Simulation summary

RPBE-D3//r²SCAN+rVV10 run on C2H6 on the silanol-free α-quartz SiO2(0001) surface terminated by Si–O–Si bridges, coverage 0.70 per nm², intact (remark: not checked against measurements) finished: adsorption energy, defined as E(adsorbate/surface) − E(surface) − E(free adsorbate) = -0.22 eV
PBE0-D3(BJ) on r²SCAN+rVV10 geometries run on phosphosilicate glass with one P to eight Si (modelled as Si32P4O74), reaction Si-O + HCl → Si-Cl + H-O of one molecule with one Si-O bond, at one 1.61 Å bond picked as typical, with the attacked Si bonded to 4 O, and the leaving O to 2 Si at an angle of 158° to the bond (remark: the glass is a bond-switching model) finished: computed E_g(Γ) before the molecule arrives = 7.79 eV, computed reactant-state energy gap of the cell at the Gamma point (molecule alongside) = 7.88 eV, computed Γ-point band gap of the cell at the transition state = 7.21 eV, computed HOMO–LUMO gap of the product cell at Γ = 7.91 eV